Calculated properties

hexagonal Mg$_{3}$RuPd$_{2}$Sn$_{3}$(10$\bar{1}$0) (P$\bar{6}$2m), 6.6 Å film
functional: r2SCAN+SOC
remark: doubtful: it includes the strain energy of another functional's geometry
surface energy γ: 1.1 J/m²